Simulation summary

[r2SCAN meta-GGA] Rb2Te3 [Immm, orthorhombic]: ΔHf = -0.87 eV atom⁻¹
[r2SCAN meta-GGA] LiMgH2(BH4) [P-42m, tetragonal]: ΔHf = -0.21 eV atom⁻¹
[r2SCAN meta-GGA] K2S2O7 [P1, triclinic]: ΔHf = -1.79 eV atom⁻¹ [lab value: K2S2O7 (C2/c): formation enthalpy = -1986.6 kJ/mol (298 K)]
[r²SCAN+rVV10] TaOF3 [P21]: ΔHf = -3.39 eV atom⁻¹